DFT results

Q: What does scalar-relativistic CCSD(T) give for the isolated neutral Mg–Ni diatomic system (head-on impact, CM-frame energies, lowest electronic state obtained) (remark: not checked against measurements)?
A: The minimum approach distance at an energy of 1 eV is 1.823 Å, the minimum approach distance at an energy of 3 eV is 1.620 Å, the minimum approach distance at an energy of 10 eV is 1.352 Å, the minimum approach distance at an energy of 100 eV is 0.869 Å, the minimum approach distance at an energy of 300 eV is 0.648 Å and the minimum approach distance at an energy of 1000 eV is 0.4344 Å.